Calculated properties

Na–ZnS(001) interface; r2SCAN with HSE06 band edges (remark: this method failed a lab check: a barrier's change between two contacts on one III–V crystal; this method failed a lab check: a barrier's change between two nitrides or other such compounds on Si or Ge); barrier height ΦBn 0.545 eV; barrier height ΦBp 2.81 eV